Tl2BiTe (space group I4/mcm) by r2SCAN meta-GGA -> density 9.45 g/cm³, cohesive energy 2.35 eV/atom, states at Fermi level 0.154 per eV per atom
KLiO (space group P4/nmm) by r2SCAN meta-GGA -> density 2.65 g/cm³, energy above competing phases 18 meV/atom, cohesive energy 3.31 eV/atom
RbGaRh2Se6 (space group C2/m) by r²SCAN+rVV10 -> density 5.06 g/cm³, cohesive energy 3.77 eV/atom, states at Fermi level 0.514 per eV per atom
La3Ni2O6 (space group I4/mmm) by r²SCAN+U -> density 6.87 g/cm³, energy above competing phases 121 meV/atom, states at Fermi level 0.07 per eV per atom
NaTlGa2S4 (space group P4/mcc) by r²SCAN+rVV10 -> density 4.76 g/cm³, energy above competing phases 35 meV/atom, cohesive energy 3.65 eV/atom
NaFeCrO5 (space group C2/c) by r2SCAN meta-GGA -> density 3.63 g/cm³, energy above competing phases 26 meV/atom, cohesive energy 4.78 eV/atom
Ti2TcFe (space group Fm-3m) by r2SCAN meta-GGA -> density 7.43 g/cm³, energy above competing phases 7 meV/atom, cohesive energy 5.45 eV/atom, states at Fermi level 0.47 per eV per atom
Mn2Co3As (space group P-3m1) by r2SCAN meta-GGA -> density 8.57 g/cm³, cohesive energy 4.12 eV/atom, states at Fermi level 0.314 per eV per atom
La3Fe5O12 (space group R3) by r2SCAN meta-GGA -> density 6.32 g/cm³, energy above competing phases 73 meV/atom, cohesive energy 5.90 eV/atom
CsAlF4 (space group C2/c) by r2SCAN meta-GGA -> density 3.72 g/cm³, energy above competing phases 39 meV/atom, cohesive energy 4.91 eV/atom
kalsilite (KAlSiO4) (space group P6_3) by r2SCAN meta-GGA -> density 2.61 g/cm³, energy above competing phases -52 meV/atom, cohesive energy 5.95 eV/atom [experiment: density 2.61 g/cm³ (kalsilite)]
rubidium iron tetrafluoride (RbFeF4) (space group P4/mbm) by r²SCAN+U -> density 3.89 g/cm³, energy above competing phases 7 meV/atom